Calculated properties

With r²SCAN+rVV10, we obtain for the band of the Si-Si stretch of Si bonded to three C and Si (mixed with the motion of the slab's own bonds; one mode per cell) at the reacting site after the step Si-H* + SiMe3Cl → Si-SiMe3* + HCl on hydrogen-terminated silicon (100)-(2×1) with one hydrogen atom at each end of every dimer (computational cell 1.2 nm² in area) (remark: not checked against measurements; this method's intensities are noisy on Si and Ge, and weak ones by twofold or more; the product may have lower forms; less sure, as it couples to atoms that were held) an infrared intensity per cell for polarization perpendicular to the surface of 0.2 km/mol.

Calculations on the band of the symmetric Al-O stretch of O bonded to two Al and Hf (mixed with the Hf-O stretch of O bonded to two Al and Hf; skeletal bend at Al bonded to six O; one mode per cell) at the reacting site after the step O-H* + Hf(OMe)4 → O-Hf(OMe)3* + MeOH on hydroxylated α-Al2O3(0001) surface with 15.3 bridging OH groups per nm² (computational cell 1.4 nm² in area) with r²SCAN+rVV10 (remark: not checked against measurements; the product may have lower forms; less sure, as it couples to atoms that were held) yield an infrared intensity per cell for polarization perpendicular to the surface of 140 km/mol.

With GGA-PBEsol, we obtain for the band of the symmetric Si-F stretch of F bonded to Si (one mode per cell) on F-covered amorphous SiO2 (4.1 F nm⁻²) (computational cell 1.5 nm² in area) (remark: not checked against measurements; one small patch, and a learned potential made the glass; rough, from few k-points) an IR intensity per cell summed over both in-plane directions of 140 km/mol.

Calculations on the band of the antisymmetric C-H stretch of CH3 bonded to C (6 modes per cell) at the reacting site after the step Hf(NEtMe)4 → Hf(NEtMe)3* + NEtMe* on bare beta-Si3N4 (0001) (computational cell 1.5 nm² in area) with GGA-PBEsol (remark: not checked against measurements; the product may have lower forms) yield an infrared intensity per cell for polarization perpendicular to the surface of 9.9 km/mol.

With r²SCAN+rVV10, we obtain for the band of the bend of CH bonded to two C (mixed with the skeletal bend at CH bonded to two C; skeletal bend at C bonded to two C and N; the 9th highest in wavenumber of 9 such; one mode per cell) at the reacting site after the step OH* + aniline → NHPh* + H2O on hydroxylated monoclinic HfO2(-111), with 2.3 terminal OH and 2.3 bridging OH per nm² (1.3 nm² cell) (remark: not checked against measurements; the product may have lower forms) an infrared intensity per cell for polarization perpendicular to the surface of 12 km/mol.

Calculations on the band of the twist of CH2 bonded to C and N (3 modes per cell) at the reacting site after the step Ge-H* + Hf(NEtMe)4 → Ge-Hf(NEtMe)3* + HNEtMe on hydrogen-terminated germanium (100)-(2×1) with one hydrogen atom at each end of every dimer (computational cell 1.3 nm² in area) with GGA-PBEsol (remark: not checked against measurements; the product may have lower forms) yield an infrared intensity per cell for polarization perpendicular to the surface of 0.0 km/mol.